Computed values

Crystal & Case & Functional & Remark & Result \\
\hline
H-containing amorphous SiBCN (8 at.% H, simulated as Si₂₈B₂₄N₅₄C₈H₁₀) & reaction B-C + NH3 → B-NH2 + H-C of one molecule with one B-C bond, at one 1.57 Å bond picked as typical, with the attacked B bonded to 2 N and 1 C, and the leaving C to 2 B and 2 Si at angles of 108°, 113° and 114° to the bond, before the molecule comes & r2SCAN+rVV10 & the glass is a bond-switching model & Bader charge on B at the site of attack 2.14 e; Bader charge of the leaving carbon -2.72 e \\
borophosphosilicate glass with three B and two P to 14 Si (modelled as Si28B6P4O75) & reaction B-O + HCl → B-Cl + H-O of one molecule with one B-O bond, at one 1.36 Å bond picked as typical, with the attacked B bonded to 3 O, and the leaving O to 1 B and 1 Si at an angle of 137° to the bond, with the molecule beside it, before it reacts & r2SCAN+rVV10 & the glass is a bond-switching model & Bader charge on B at the site of attack 2.44 e; Bader charge of the leaving oxygen -1.62 e; partial charge (Bader) on the molecule's Cl -0.37 e; Bader charge on the transferred H atom 0.37 e \\
amorphous sp²-BN & reaction B-N + H2 → B-H + H-N of one molecule with one B-N bond, at one 1.44 Å bond picked as typical, with the attacked B bonded to 3 N, and the leaving N to 3 B at angles of 110° and 119° to the bond, before the molecule comes & r2SCAN+rVV10 & the glass is a bond-switching model & Bader charge on B at the site of attack 2.26 e; Bader charge of the leaving nitrogen -2.26 e \\